Compound & Symmetry & Functional & Remark & Highest-frequency Γ mode without LO–TO splitting [cm^-1] \\
\hline
Mg3In2Ga & Cmmm & SevenNet-l3i5 (machine-learned potential) & without LO-TO splitting & 197 \\
MnAsSe & P2$_1$/c, monoclinic & PET-OMat-S (machine-learned potential) & without LO-TO splitting & 327 \\